DFT results

Calculations on conduction electrons in hexagonal ZnTe in P6₃mc with HSE06 + SOC yield a Seebeck coefficient S at T = 600 K and doping concentration 1e+18 cm⁻³ of -324 μV K⁻¹, a Seebeck coefficient S at T = 600 K and doping concentration 1e+19 cm⁻³ of -154 μV K⁻¹ and a Seebeck coefficient S at T = 600 K and doping concentration 1e+20 cm⁻³ of -114 μV K⁻¹.
Calculations on holes in monoclinic Rb₃AlO₃ in C2/m with r2SCAN + SOC (remark: The holes are so heavy that they may hop rather than move in bands, which the calculation assumes) yield a Seebeck coefficient S at T = 600 K and doping concentration 1e+18 cm⁻³ of 841 μV K⁻¹, a Seebeck coefficient S at T = 600 K and doping concentration 1e+19 cm⁻³ of 643 μV K⁻¹, a Seebeck coefficient S at T = 600 K and doping concentration 1e+20 cm⁻³ of 445 μV K⁻¹ and a Seebeck coefficient S at T = 600 K and doping concentration 1e+21 cm⁻³ of 248 μV K⁻¹.
Calculations on holes in Ca4TiN4 in P-1 with HSE06 + SOC yield a Seebeck coefficient S at T = 600 K and doping concentration 1e+18 cm⁻³ of 716 μV K⁻¹, a Seebeck coefficient S at T = 600 K and doping concentration 1e+19 cm⁻³ of 518 μV K⁻¹, a Seebeck coefficient S at T = 600 K and doping concentration 1e+20 cm⁻³ of 322 μV K⁻¹ and a Seebeck coefficient S at T = 600 K and doping concentration 1e+21 cm⁻³ of 144 μV K⁻¹.
Calculations on conduction electrons in monoclinic CaTe₂F₁₀ in C2/c with HSE06 + SOC yield a Seebeck coefficient S at T = 600 K and doping concentration 1e+18 cm⁻³ of -710 μV K⁻¹, a Seebeck coefficient S at T = 600 K and doping concentration 1e+19 cm⁻³ of -512 μV K⁻¹, a Seebeck coefficient S at T = 600 K and doping concentration 1e+20 cm⁻³ of -315 μV K⁻¹ and a Seebeck coefficient S at T = 600 K and doping concentration 1e+21 cm⁻³ of -130 μV K⁻¹.